Computed values

Task: estimate the r2SCAN ΔSCF on r2SCAN+rVV10 geometries result for a surface Ru atom (bonded to 6 Al and 4 Ru, and to 3 C of the adsorbate; 0.1 Å above the adsorbate-free surface's top heavy atom) beside reacted hexafluorobutadiene (split into 3 × F (on Al and Ru) and C4F3 (on Al and Ru)) on clean RuAl(110) surface (coverage = 1.00/nm2) (remark: its lab check passed, but had no case like this; other products may be lower).
Answer: Ru 3d5/2 relative binding energy (substrate line set to zero) 0.87 eV, initial-state Ru 3d5/2 chemical shift referenced to the substrate signal 0.80 eV and final-state relaxation term in BE(Ru 3d5/2) − BE(substrate Ru 3d5/2) 0.07 eV